First-principles data

Calculations on the BaMgMo3O8 (10-13) surface in P63mc, hexagonal with DFT-r2SCAN (remark: may be polar) yield a surface energy σ of 1.1 J m⁻².
Calculations on the NaGaSnN2 (10-11) surface in P63mc, hexagonal with DFT-r2SCAN (remark: may be polar) yield a surface energy σ of 1.4 J m⁻².